AlN [Fm-3m], +2.4% biaxial strain in the (001) plane, other dimensions held by SCAN+rVV10 => E(ε) − E(0) 17.13 meV atom⁻¹, avg. in-plane stress (+ = tension) 13.72 GPa